DFT results

cubic InP (F-43m), Ti substituting for In at the In core of a 30° Shockley partial, Burgers vector 1/6⟨112⟩, line along ⟨110⟩, glide plane (111), core structure: glide set, with its core atoms paired along the line, one defect per 16.7 Å of line
functional: HSE06 on r2SCAN geometries
remark: the same calculation in r2SCAN missed its lab check in Si
binding energy to the dislocation (positive if they attract, Fermi level 0.83 eV above the valence band): 0.26 eV
binding energy to the dislocation (positive if they attract, Fermi level 1.33 eV above the valence band): 0.23 eV

cubic SiC (F-43m), Ta substituting for Si at the C core of a 30° Shockley partial, Burgers vector 1/6⟨112⟩, line along ⟨110⟩, glide plane (111), core structure: glide set, with its core atoms paired along the line, one defect per 12.3 Å of line
functional: DFT-r2SCAN
remark: this method missed its lab check in Si
binding energy to the dislocation (positive if they attract, Fermi level 0.49 eV above the valence band): 0.93 eV
binding energy to the dislocation (positive if they attract, Fermi level 1.72 eV above the valence band): 1.83 eV

cubic Si (Fd-3m), positive (interstitial-type) Frank partial with an Pd interstitial, Burgers vector 1/3⟨111⟩, line along ⟨110⟩, fault plane (111), core structure: 5/7 ring, with every atom fourfold, one defect per 15.4 Å of line
functional: HSE06 on r2SCAN geometries
remark: the same calculation in r2SCAN missed its lab check
binding energy to the dislocation (positive if they attract, Fermi level 0.19 eV above the valence band): 1.02 eV
binding energy to the dislocation (positive if they attract, Fermi level 0.8 eV above the valence band): 1.02 eV

cubic AlSb (F-43m), S substituting for Sb at the Sb core of a 30° Shockley partial, Burgers vector 1/6⟨112⟩, line along ⟨110⟩, glide plane (111), core structure: glide set, with its core atoms paired along the line, one defect per 17.5 Å of line
functional: DFT-r2SCAN
remark: this method missed its lab check in Si; includes the potential of a charged line, which depends on the cell
binding energy to the dislocation (positive if they attract, Fermi level 0.14 eV above the valence band): 0.42 eV
binding energy to the dislocation (positive if they attract, Fermi level 0.78 eV above the valence band): 1.70 eV

cubic GaAs (F-43m), Cr_Ga at the Ga core of the perfect 60° dislocation, Burgers vector 1/2⟨110⟩, line along ⟨110⟩, glide plane (111), core structure: glide set, with a 5/7 ring and a single period, one defect per 16.0 Å of line
functional: HSE06 on r2SCAN geometries
remark: the same calculation in r2SCAN missed its lab check in Si; includes the potential of a charged line, which depends on the cell
binding energy to the dislocation (positive if they attract, Fermi level 0.17 eV above the valence band): 0.69 eV
binding energy to the dislocation (positive if they attract, Fermi level 1.08 eV above the valence band): 0.89 eV

GaN (P63mc), F on N's site at the perfect basal screw dislocation, Burgers vector 1/3⟨11-20⟩, line along ⟨11-20⟩, core structure: shuffle set, in the middle of a six-membered ring, one defect per 12.7 Å of line
functional: HSE06 on r2SCAN geometries
remark: the same calculation in r2SCAN missed its lab check in Si
binding energy to the dislocation (positive if they attract, charge +2): 1.43 eV
binding energy to the dislocation (positive if they attract, charge 0): 2.66 eV

hexagonal Co (P63/mmc), Ti_Co at the prismatic ⟨a⟩ edge dislocation, b = 1/3⟨11-20⟩, ξ ∥ [0001], gliding on (1-100), periodic images of the defect 8.2 Å apart along the line
functional: r2SCAN on RPBE geometries
remark: this method missed its lab check in other metals; this method wrongly puts fcc cobalt below hcp
binding energy to the dislocation (positive if they attract): 1.20 eV